{"formula": "SiO2", "sg": "Fd-3m", "xc": "r2SCAN", "a-axis lattice constant [Å]": 7.403, "mass per unit volume [g/cm³]": 1.968, "average distance from each atom to its closest neighbor [Å]": 1.603, "shortest center-to-vertex distance in the O coordination polyhedron [Å]": 1.603, "longest O–X distance (X = first-shell neighbor) [Å]": 1.603, "experiment": "a = 7.12 Å (high cristobalite, high-temperature form), density = 2.2 g/cm³ (β-cristobalite)"}
{"formula": "Na2IrF6", "sg": "P-31m", "xc": "r2SCAN", "a-axis lattice constant [Å]": 5.444, "cell length c [Å]": 4.627, "mass per unit volume [g/cm³]": 4.925, "average distance from each atom to its closest neighbor [Å]": 2.021, "shortest center-to-vertex distance in the Ir coordination polyhedron [Å]": 1.948, "longest Ir–X distance (X = first-shell neighbor) [Å]": 1.948}